First-principles data

Compound	Case	Theory	Remark	Oxygen K-edge XAS onset (0.25 Mb cross-section threshold) [eV]	O K-edge XAS centroid (528–548 eV) [eV]	X-ray energy at which the O K-edge absorption has its only peak [eV]
amorphous InGaZnO4 of low density (5.53 g/cm³)	O atom (of a hydroxyl; neighbours Zn at 2.12 Å (which has 4 O), In at 2.17 Å (5 O), In at 2.21 Å (6 O); H at 0.986 Å; 0.99 Å from the defect) at interstitial H (charge +1; as a hydroxyl; nearest metals In at 2.5 Å, Zn at 2.6 Å, In at 2.6 Å, Zn at 2.7 Å and Ga at 2.9 Å), 1 eV broadening, energy scale calibrated to ZnO's measured peak	LAK with a full core hole on r2SCAN geometries	such values missed their lab check; a learned potential made the glass; includes a lasting rearrangement of the glass	533.43	539.32	538.2